[r²SCAN+rVV10] α-cristobalite SiO2(101) with 4.9 single silanols per nm², loss peak (mostly the O-H stretch of weakly hydrogen-bonded OH bonded to Si; the higher in wavenumber of 2 such) in the infrared difference spectrum (after less before, reacting groups only, field normal to the surface, 20 cm-1 line width) of the step O-H* + InMe3 → O-InMe2* + CH4, 1.6 nm² cell (remark: such values missed their lab check in r2SCAN+rVV10; the product may have lower forms): harmonic vibrational wavenumber ν̃ = 3773 cm⁻¹